| Crystal | Space group | System | Method | Remark | Result |
|---|---|---|---|---|---|
| free-standing (100) slab of antipolar orthorhombic (Pbca) Hf0.5Zr0.5O2 with 6 cation layers | - | indexed on a 10.0 × 5.2 × 5.1 Å cell, Hf and Zr in alternate planes, with 2 HCl taken up on each face per 27 Å² cell | r2SCAN+rVV10 | not checked against measurements | surface energy (mean of both faces, relative to the crystal and free HCl at 0 K) -0.24 J/m²; energy relative to the bulk monoclinic (P21/c) phase and free HCl at 0 K -45.4 meV per cation; energy of the crystal that it was cut from relative to the bulk monoclinic (P21/c) phase 21.6 meV per cation |
| free-standing (100) slab of tetragonal (P42/nmc) HfO2 with 8 cation layers | - | indexed on a 3.6 × 3.6 × 5.2 Å cell, 2×1 cell, bare | PBEsol on r2SCAN+rVV10 geometries | not checked against measurements; it may have no barrier to the lower form; only metastable | surface energy (mean of both faces) 1.70 J/m²; energy relative to the bulk monoclinic (P21/c) phase 621.9 meV per cation; magnitude of the difference between its faces' vacuum levels 1.52 eV |
| TiN(3 3 5) | Fm-3m, #225 | unreconstructed, vicinal to Ti-ended (111), lowest-energy edge termination in PBEsol at midway chemical potentials, whose least coordinated atom is N with 3 neighbours, with 1.3 more N atoms per period than the crystal and its terraces would have | RPBE on rescaled PBEsol geometries | not checked against measurements | surface energy (chemical potentials midway between the pure elements' limits) 2.67 J/m² |